DFT results

NbTi2Mo5 (space group I4/mmm), on the lattice of NbW2Mo5
functional: rev-vdW-DF2
density of states within about 0.2 eV of the Fermi level: 1.024 states/eV per atom

BaRu2O6 (space group P-31m)
functional: WC
remark: doubtful: it includes the strain energy of another functional's geometry
energy of formation: -1.51 eV per atom

beryllium telluride (BeTe) (space group Fm-3m)
functional: rSCAN
energy of formation: 0.10 eV per atom

TiGeO4 (space group I-4m2), under biaxial strain of -1.2% in the (110) plane
functional: SevenNet-l3i5 (machine-learned potential)
lowest optical phonon at the zone centre (negative if imaginary): 161.8 cm⁻¹

ordered In0.8Ga0.2As0.2P0.8 (space group Imm2)
functional: DFT-PBEsol
remark: without LO-TO splitting
top optical phonon: 336 cm⁻¹

Sn3Si6C (space group Imm2), under 4 GPa pressure
functional: DFT-r2SCAN
longest distance from Sn to its first shell of neighbours: 2.532 Å
change in volume: -4.352 %

ThOHCl (space group R-3m)
functional: r2SCAN+D4
mean electron mass: 3.38 electron masses

TiNb3Cu2Al6 (space group R3m)
functional: r2SCAN+D3(BJ)-ATM
energy of formation: -0.47 eV per atom